DFT results

SO2 (Aea2, no. 41) by r²SCAN+rVV10 -> incompressibility 12 GPa